Simulation summary

Q: What does PBEsol give for a (010) film of Mo1 Si4 W1 (film thickness ca. 8 Å, Miller indices {001} in the underlying tetragonal lattice, Al substitution at the outermost Si positions) (remark: doubtful)?
A: The density of electronic states g(E) within roughly 0.2 eV on either side of the Fermi level is 0.748 states/eV per atom.

Task: estimate the LDA result for monoclinic Al6 Mo1 Ti1(010) surface (C2/m) (t_film = 3.8 Å).
Answer: density of electronic states g(E) within roughly 0.2 eV on either side of the Fermi level 1.138 states/eV per atom

Q: What does PBE give for the (100) surface of CuAl6 (C2/m) (16.8 Å film)?
A: The density of electronic states g(E) within roughly 0.2 eV on either side of the Fermi level is 0.411 states/eV per atom.

Task: estimate the optB88-vdW result for Al (aluminum).
Answer: density of electronic states g(E) within roughly 0.2 eV on either side of the Fermi level 0.414 states/eV per atom and ⟨v_F⟩ 14.54 10⁵ m/s

Task: estimate the PBE result for orthorhombic palladium disulfide(010) surface (t_film = 11.2 Å) (remark: doubtful).
Answer: density of electronic states g(E) within roughly 0.2 eV on either side of the Fermi level 0.189 states/eV per atom

Q: What does PBEsol give for the (11-20) surface of Ni2AsI (P-6m2) (3.7 Å film)?
A: The density of electronic states g(E) within roughly 0.2 eV on either side of the Fermi level is 1.040 states/eV per atom.

Q: What does r2SCAN give for tetragonal Cr1 N5 Nb4(110) surface (I4/mmm) (t_film = 8.6 Å) (remark: not the ground state)?
A: The density of electronic states g(E) within roughly 0.2 eV on either side of the Fermi level is 0.363 states/eV per atom, the spin polarization around the Fermi energy is 3.70 % and the maximum spin magnetic moment on a single atom is 2.543 Bohr magnetons.

Task: estimate the LDA result for orthorhombic Bi2 Mg1 Ti1 Zr2 (Immm).
Answer: density of electronic states g(E) within roughly 0.2 eV on either side of the Fermi level 0.677 states/eV per atom

Task: estimate the optB88-vdW result for the (11-20) surface of HfZrTiN3 (P3m1) (4.7 Å film).
Answer: density of electronic states g(E) within roughly 0.2 eV on either side of the Fermi level 0.618 states/eV per atom

Q: What does LDA give for the (11-20) surface of CrSi (P63/mmc) (8.3 Å film) (remark: doubtful)?
A: The density of electronic states g(E) within roughly 0.2 eV on either side of the Fermi level is 0.782 states/eV per atom and the spin polarization around the Fermi energy is 9.11 %.

Task: estimate the optB86b-vdW result for rock-salt nickel oxide(110) surface (t_film = 4.3 Å) (remark: doubtful).
Answer: density of electronic states g(E) within roughly 0.2 eV on either side of the Fermi level 0.602 states/eV per atom

Q: What does PBE give for orthorhombic Au1 In4(110) surface (Ccce) (t_film = 5.7 Å)?
A: The density of electronic states g(E) within roughly 0.2 eV on either side of the Fermi level is 0.574 states/eV per atom.

Q: What does PBEsol give for tetragonal K1 Ni2 Se2(100) surface (I4/mmm) (t_film = 5.8 Å)?
A: The density of electronic states g(E) within roughly 0.2 eV on either side of the Fermi level is 1.172 states/eV per atom.

Q: What does PBEsol give for hexagonal Ba1 S3 Ta1(10-10) surface (P63/mmc) (t_film = 18.0 Å) (remark: doubtful)?
A: The density of electronic states g(E) within roughly 0.2 eV on either side of the Fermi level is 0.266 states/eV per atom.

Task: estimate the AM05 result for tetragonal germanium arsenide(100) surface (t_film = 9.3 Å) (remark: doubtful).
Answer: density of electronic states g(E) within roughly 0.2 eV on either side of the Fermi level 0.423 states/eV per atom

Q: What does PBEsol give for tetragonal Au2 Cs1 Na1 (P4/mmm)?
A: The density of electronic states g(E) within roughly 0.2 eV on either side of the Fermi level is 0.088 states/eV per atom.